First-principles data

RPBE//PBE0-D3(BJ) gives the gas-phase reaction Al(dmap)I2 → Al(CH3N(CH2)CH3)I2 + CH3CHO (dmap: 1-dimethylamino-2-propoxide) (remark: not checked against measurements) an enthalpy of reaction at 298 K of 186.1 kJ mol⁻¹.
PBE0-D3(BJ) gives the gas-phase reaction InH2(OEt) → InH2(OH) + C2H4 (remark: not checked against measurements) an enthalpy of reaction at 298 K of 64.8 kJ mol⁻¹ and a molar reaction entropy Δ_rS_m at 298 K and 1 bar of 144 J/(mol K).
PBE0-D3(BJ)//ωB97X-D3(BJ) gives the gas-phase silylation Rh(cod)Cp + SiH4 → Rh(SiH3)(cod) + CpH (cod: 1,5-cyclooctadiene) (remark: not checked against measurements) a ΔH_rxn at 298 K of 164.6 kJ mol⁻¹.
r²SCAN-D4//ωB97X-D3(BJ) gives the gas-phase insertion TiBr4 + SiCl2 → Ti(SiBrCl2)Br3 (remark: the same calculation in ωB97M-V missed its lab check on transition metals' reaction enthalpies) a ΔH_rxn at 298 K of -74.0 kJ mol⁻¹.
rev-vdW-DF2//PBE0-D3(BJ) gives the gas-phase reaction Ru(C2H5)Cp(CO)2 → RuCp(CO)2 + C2H5 (remark: not checked against measurements) an enthalpy of reaction at 298 K of 223.9 kJ mol⁻¹.
CCSD(T)//PBE0-D3(BJ) gives the gas-phase reaction cyclo[C(CH2CH3)CH2CH2CHCHCH] → cyclo[C(CHCH3)CH2CHCHCHCH] + H2 (remark: not checked against measurements) an enthalpy of reaction at 298 K of 104.8 kJ mol⁻¹.
optB88-vdW//PBE0-D3(BJ) gives the gas-phase reaction AlH2(iPr-amd) → AlH(iPr-amd) + H (iPr-amd: N,N'-diisopropylacetamidinate) (remark: not checked against measurements) an enthalpy of reaction at 298 K of 357.1 kJ mol⁻¹.
PW6B95-D3(BJ)//ωB97X-D3(BJ) gives the gas-phase abstraction Pt(CH3)2(cod) + H → Pt(cyclo[CH2CH2CHCHCH2CHCHCH])(CH3)2 + H2 (cod: 1,5-cyclooctadiene) (remark: the same calculation in ωB97M-V missed its lab check on transition metals' reaction enthalpies) a ΔH_rxn at 298 K of -67.7 kJ mol⁻¹.
PBE0-D3(BJ)//ωB97X-D3(BJ) predicts that the gas-phase reaction WF6 + Si(NH2)4 → W(NH2)F5 + SiF(NH2)3 (second reactant: a molecular model of an amino group; surface modeled: silicon nitride) (remark: not checked against measurements) has a ΔH_rxn at 298 K of -47.4 kJ mol⁻¹.
PBE0-D3(BJ) gives the gas-phase reaction cyclo[CH(CH3)CH2CH2CH2CH2CH2] → cyclo[CH(CH3)CH2CH2CH2CHCH] + H2 (remark: not checked against measurements) an enthalpy of reaction at 298 K of 134.5 kJ mol⁻¹ and a ΔrS at 298 K, 1 bar of 132 J/(mol K).
optB88-vdW//PBE0-D3(BJ) gives the gas-phase reaction CH3CH2CH2CH2CH3 → CH3CH2CH2CH2 + CH3 (remark: not checked against measurements) an enthalpy of reaction at 298 K of 358.1 kJ mol⁻¹.
PW6B95-D3(BJ)//ωB97X-D3(BJ) gives the vapor-phase conversion of Ru(CO)3 into RuH(CH3O)(CO)3 via CH3OH oxidative addition (remark: the same calculation in ωB97M-V missed its lab check on transition metals' reaction enthalpies) a ΔH_rxn at 298 K of -110.5 kJ mol⁻¹.